First-principles data

Ti₂NbVS₈ (Pmmm) (+3% [010]/[100] shear strain) was studied in AM05, where its mean density of states in a window of roughly ±0.4 eV centred on E_F equals 0.479 states/eV per atom and its maximum local spin moment equals 0.000 μB.